According to optB86b-vdW, MoTi (100) (space group Cmmm) (9.5-Å-thick slab) (remark: doubtful: it includes the strain energy of another functional's geometry) has a surface energy of 2.8 J/m². At the r²SCAN+D3(BJ) level, GaIn3Te2Se2 (space group P3m1) shows a computed widest DOS gap near the Fermi level E_F of 0.386 eV and a computed E_gap (HOMO-LUMO) of 0.386 eV. According to GGA-PBE, W2NbTa (001) (space group C2/c) (9.2-Å-thick slab) has a surface energy of 2.7 J/m². At the r²SCAN level, PtK2C2 (11-20) (space group P-3m1) (10.2-Å-thick slab) shows a conduction band minimum below the vacuum level of 1.4 eV. At the GGA-PBEsol level, v_{O}× (site 2 of 3) in NbTaLiNaO6 (space group C2) (30-atom cell, μ_i = μ_i(pure element)) (remark: doubtful: it includes the strain energy of another functional's geometry) shows a ΔE_f of 6.1 eV. At the LDA level, tellurium (001) (space group Pm-3m) (16.0-Å-thick slab) (remark: doubtful: it includes the strain energy of another functional's geometry) shows a surface energy of 0.3 J/m². At the GGA-PBEsol level, Cu2ScPS2 (100) (space group I4/mmm) (3.7-Å-thick slab) shows a work function of 5.8 eV. According to GGA-PBE, a nanosheet of Hf3S4Se2 has a conduction band minimum below the vacuum level of 5.0 eV. According to r²SCAN+rVV10, Bi_{Te} in Ge4SSe2Te (space group Pm) (1 out of 4) has a computed widest DOS gap near the Fermi level E_F of 0.460 eV and a computed E_gap (HOMO-LUMO) of 0.000 eV. According to r²SCAN, Ga_{Zn} in ZnMgO2 (space group P3m1) (1 out of 9) has an energy of substitution of 0.4 eV. According to RPBE, Nb_{Mo} (site 2 of 2) in Mo3W4N7 (space group P-6m2) (x_Nb = 16.7%) has a mean density of states in a window of roughly ±0.4 eV centred on E_F of 0.519 states/eV per atom. According to HSE, NaLiTa2O6 (space group R3) has a computed bandgap energy of 4.8 eV. According to LDA, a nanosheet of In2SeS (space group P-3m1) (1-layer) (remark: doubtful) has an ionisation energy of 6.3 eV. According to HSE06@PBE, CdMgSe2 (010) (space group Pmn21) (8.5-Å-thick slab) has a conduction band minimum below the vacuum level of 3.7 eV. At the PET-OMat-S (machine-learned potential) level, NiCaGeH (100) (space group P4/nmm) (3.9-Å-thick slab) shows a surface energy of 0.8 J/m². At the optB88-vdW level, ZnSb2 (space group Pa-3) (remark: doubtful: it includes the strain energy of another functional's geometry) shows an enthalpy of formation of 0.2 eV atom⁻¹.